We ran PET-OMat-S (machine-learned potential) on V_W⁰ (site 3 of 3) in ordered W₀.₇₅Mo₀.₂₅Se₂ [No. 25] (24-atom cell, from the pure elements) (remark: doubtful: it includes the strain energy of another functional's geometry) and found that its formation energy is 4.15 eV.
We ran SevenNet-l3i5 (machine-learned potential) on a neutral Fe vacancy in Fe [I4/mmm] (under -1% of biaxial strain in the (001) plane, 32-atom cell, from the pure elements) and found that its formation energy is 1.28 eV. When Fe (bcc, Im-3m) is measured, the vacancy formation energy is 1.54 eV (paramagnetic).
We ran PET-OMat-S+D3(BJ) (machine-learned potential) on a neutral Zr vacancy in HfZrSe4 [P-3m1] (24-atom cell, from the pure elements) and found that its formation energy is 7.19 eV.
When a neutral Zr interstitial in Ca2HfZrS6 [R3] (30-atom cell, from the pure elements) is calculated with PBE, the formation energy is -1.00 eV.
We ran LDA on Si_Ti⁰ (site 2 of 2) in ordered Zr₀.₂₅Ti₀.₇₅Si₂ [No. 21] (24-atom cell, from the pure elements) (remark: doubtful: it includes the strain energy of another functional's geometry) and found that its formation energy is 4.19 eV.
When V_O⁰ in anatase-type zirconium oxide (30-atom cell, Zr-rich) is calculated with PBEsol, the formation energy is 1.25 eV.
When V_Zn⁰ in MgCaZnO₃ [No. 156] (24-atom cell, from the pure elements) is calculated with r2SCAN (remark: doubtful: it includes the strain energy of another functional's geometry), the formation energy is 5.90 eV.
When V_P⁰ (site 2 of 3) in ordered Ga₀.₇₅Al₀.₂₅P₀.₇₅As₀.₂₅ [No. 160] (32-atom cell, from the pure elements) is calculated with PBE+D3(BJ) (remark: doubtful: it includes the strain energy of another functional's geometry), the formation energy is 3.23 eV.
We ran MACE-MPA-0 (machine-learned potential) on a neutral Si-on-Ge antisite in GeSi11 [P3m1] (48-atom cell, Si-rich) and found that its formation energy is -0.04 eV.
When Bi_Se⁰ (3-fold site) in a sheet of AgP₂BiSe₆ (30-atom cell, from the pure elements) is calculated with LDA (remark: doubtful: it includes the strain energy of another functional's geometry), the formation energy is 0.96 eV.
We ran rev-vdW-DF2 on Heᵢ⁰ in ordered NbW₀.₅Mo₀.₅Se₄ [No. 25] (24-atom cell, from the pure elements) and found that its formation energy is 0.69 eV.
When Al_Zn⁰ (site 2 of 2) in ordered ZnGa₀.₅Al₁.₅O₄ [No. 1] (28-atom cell, from the pure elements) is calculated with PBEsol, the formation energy is -1.90 eV.
When a neutral Ga vacancy in Cu3Ga [P63/mmc] (24-atom cell, Ga-rich) is calculated with r2SCAN (remark: doubtful: it includes the strain energy of another functional's geometry), the formation energy is 1.94 eV.
When As_Sb⁰ in Al₃AsSb₂ [No. 8] (30-atom cell, from the pure elements) is calculated with r2SCAN, the formation energy is -0.62 eV.
When Oᵢ⁰ in chromic oxide [No. 167] (40-atom cell, Cr-rich) is calculated with PBEsol, the formation energy is 6.35 eV.
When V_Mg⁰ in β-magnesium diphosphate [No. 12] (33-atom cell, from the pure elements) is calculated with PBEsol, the formation energy is 9.36 eV.